Calculated properties

## Ca6 Hf1 S8 (#225), n-type conduction
HSE06 + spin-orbit coupling results
maximum PF/τ at room temperature: 9.8 ×10¹⁰ W/(m K² s)
maximum PF/τ at 600 K: 29 ×10¹⁰ W/(m K² s)
maximum PF/τ at 900 K: 48 ×10¹⁰ W/(m K² s)

## ordered Mg$_{0.25}$Hg$_{0.25}$Zn$_{0.5}$Se (#121), n-type conduction
r2SCAN + spin-orbit coupling results
S at carrier concentration 1e+18 cm⁻³ and T = 300 K: -241 μV/K
S at carrier concentration 1e+19 cm⁻³ and T = 300 K: -87 μV/K
S at carrier concentration 1e+20 cm⁻³ and T = 300 K: -24 μV/K

## M'-YTaO4 (P2/c), at 300 K
DFT (r2SCAN) results
cubic force at classical thermal amplitudes (% of harmonic): 14
percent of heat-carrying phonon scattering due to four-phonon processes: 4
percentage contribution of tunneling to thermal conductivity: 5

## inverse spinel NiGa$_2$O$_4$ (#74), absolute temperature 600 K
r2SCAN+U results
phonon frequency below which 50% of the heat is carried for a grain size of 100 nm: 105 cm-1
phonon frequency below which 90% of the heat is carried for a grain size of 100 nm: 265 cm-1